Calculations on Hf2Mn3Ni in R-3m, #166 with r2SCAN meta-GGA yield an average volume per atom of 15.5 Å³ per atom.